Calculated properties

| Crystal | Symmetry | Theory | Calculated band gap [eV] |
|---|---|---|---|
| GaAlAs2 | P-4m2 | HSE06@PBE | 1.9 |